Calculated properties

Calculations on Si substituting for As in LaAuAs in P63/mmc (1 in 8) with r2SCAN+SOC yield a substitution energy of 0.12 eV.